Q: What does PBEsol on HSE06 geometries give for Sc on Al's site next to Zr on Al's site in wurtzite AlN (space group P63mc) (charge -1, spin 1, about Cs symmetry)?
A: The total net spin on aluminum atoms is 0.33 electrons, the total net spin on nitrogen atoms is 0.45 electrons, the total net spin on scandium atoms is 0.45 electrons and the total net spin on zirconium atoms is 0.77 electrons.

Q: What does r2SCAN on HSE06 geometries give for the Al_Y-Ge_Y associate in bixbyite yttrium oxide (charge state 0, total spin 1/2, Y sites with CN = 6 (avg. Y–O 2.28 Å) and CN = 6 (avg. 2.28 Å), point group ≈ C1) (remark: this charge is never the stable one)?
A: The total net spin on aluminum atoms is 0.00 electrons, the total net spin on germanium atoms is 0.48 electrons, the total net spin on oxygen atoms is 0.48 electrons and the total net spin on yttrium atoms is 0.03 electrons.

Task: estimate the DD-PBE0 on HSE06 geometries result for the Al_C-C_i associate in diamond (carbon) (net charge -2, electron spin 1/2, roughly Cs local symmetry).
Answer: total net spin on aluminum atoms 0.00 electrons and total net spin on carbon atoms 1.00 electrons

Task: estimate the DD-PBE0 on HSE06 geometries result for F on O's site next to Y on Al's site in α-Al2O3 (space group R-3c) (charge 0, spin 1/2, about C1 symmetry) (remark: this charge is never the stable one).
Answer: total net spin on aluminum atoms 0.33 electrons, total net spin on fluorine atoms 0.12 electrons, total net spin on oxygen atoms 0.24 electrons and total net spin on yttrium atoms 0.31 electrons

Q: What does r2SCAN on HSE06 geometries give for the Al_Zr-H_i associate in ordered Hf0.5Zr0.5O2 (space group Pc) (polar orthorhombic polymorph, (001) planes occupied alternately by hafnium and zirconium, defect with net charge -1, electron spin 1/2 and symmetry close to C1) (remark: this charge is never the stable one)?
A: The total net spin on aluminum atoms is 0.00 electrons, the total net spin on hydrogen atoms is 0.01 electrons, the total net spin on hafnium atoms is 0.17 electrons, the total net spin on oxygen atoms is 0.31 electrons and the total net spin on zirconium atoms is 0.52 electrons.

Task: estimate the DD-PBE0 on HSE06 geometries result for the Al_Zr-H_i associate in monoclinic zirconia (charge state -1, total spin 1/2, approximate point group C1) (remark: this charge is never the stable one).
Answer: total net spin on aluminum atoms 0.00 electrons, total net spin on hydrogen atoms 0.01 electrons, total net spin on oxygen atoms 0.29 electrons and total net spin on zirconium atoms 0.70 electrons

Task: estimate the PBEsol on HSE06 geometries result for the Al_B-V_N associate in h-boron nitride (space group P63/mmc) (q = 0, S = 1/2, approximately C2 symmetry, experimental lattice).
Answer: total net spin on aluminum atoms 0.14 electrons, total net spin on boron atoms 0.72 electrons and total net spin on nitrogen atoms 0.15 electrons